With r2SCAN+rVV10, we obtain for AgCdGaS₃ (silver cadmium gallium sulfide) in No. 8 a volume per atom of 22.5 Å³/atom.